Simulation summary

We ran r²SCAN on Sn on Ga's site near the interface of amorphous Al2O3 on β-Ga2O3(-201) (β-Ga2O3, d = 2.3 Å from interface 1) (remark: one site in one model; shallow levels aren't counted) and found that its stable charge across the gap of β-Ga2O3 is 1 e.